Calculated properties

[SCAN] TiRh in Pm-3m, on the lattice of FeRh: density of states within about 0.2 eV of the Fermi level = 1.232 states/eV per atom, mean Fermi velocity = 3.887 10⁵ m/s
[PET-OMat-S (machine-learned potential)] ordered Ge0.5Si2.5N4 in Pm, +2% biaxial strain in the (001) plane: energy relative to the unstrained cell = 11.19 meV/atom, mean in-plane stress, positive in tension = 8.030 GPa
[r2SCAN meta-GGA] Nb3TaO8 in C222, at 4 GPa: longest distance from O to its first shell of neighbours = 2.211 Å, change in volume = -2.302 %
[DFT (PBEsol)] Ta2W3Ge2Si8 in Fmm2, +3% biaxial strain in the (001) plane: volume = 14.8 Å³/atom
[DFT (PBEsol)] PbGeSTe in R3m: formation energy = -0.29 eV/atom
[DFT (PBEsol)] Li2NbBiO6 in R3, -1% biaxial strain in the (0001) plane: energy relative to the unstrained cell = 2.097 meV/atom, mean in-plane stress, positive in tension = -2.447 GPa
[DFT (PBEsol)] CoCuSi4 in R-3m, +4.5% biaxial strain in the (0001) plane, other dimensions held: density of states within about 0.2 eV of the Fermi level = 0.311 states/eV per atom, energy relative to the unstrained cell = 51.48 meV/atom, mean in-plane stress, positive in tension = 12.49 GPa
[DFT (PBEsol)] ordered NiSi0.5Ge0.5 in Pmc2_1, -1.5% uniaxial strain along [010]: density of states within about 0.2 eV of the Fermi level = 0.289 states/eV per atom
[DFT (PBE)] Mg2Zn3O5 in R3m: calculated smallest direct gap = 1.310 eV [measured: Zn0.6Mg0.4O (alloy, wurtzite, P63mc): optical gap 4.35 eV (film, 298 K, direct-gap plot, excitonic edge, barrier layer, optical transmittance)]
[DFT (PBEsol)] ordered Sc0.6In0.4N in I4/mmm, +0.75% biaxial strain in the (110) plane: lattice constant a = 3.217 Å, lattice constant c = 22.97 Å, density = 6.073 g/cm³, mean distance to the nearest neighbour = 2.234 Å, shortest distance from N to its first shell of neighbours = 2.197 Å, longest distance from N to its first shell of neighbours = 2.376 Å
[BLYP] SrBi2O6 in P-31m, -3% uniaxial strain along [0001]: lowest optical phonon at the zone centre (negative if imaginary) = 67.69 cm⁻¹
[DFT (PBE)] ordered Al0.5Ga0.5As in Ima2: volume = 23.6 Å³/atom
[DFT (PBE)] HfZrPdP in P21/m: density of states within about 0.2 eV of the Fermi level = 0.689 states/eV per atom
[PET-OMat-S (machine-learned potential)] Li2ScTiRh4 in R-3m: formation energy = -0.61 eV/atom
[PBE+D3(BJ)] In6Te2Se3S in Cm, -4.5% biaxial strain in the (010) plane, other dimensions held: mean distance to the nearest neighbour = 2.630 Å, shortest distance from S to its first shell of neighbours = 2.511 Å, longest distance from S to its first shell of neighbours = 2.554 Å
[DFT (PBE)] LuVAg in Fmm2: magnetic moment = 0.00 μB/atom